{"formula": "rock-salt CaTe", "sg": "Fm-3m", "case": "+1% biaxial strain in the (001) plane", "xc": "DFT (r2SCAN)", "strain energy [meV atom⁻¹]": 1.833, "average in-plane stress (σxx + σyy)/2 (tensile > 0) [GPa]": 0.943}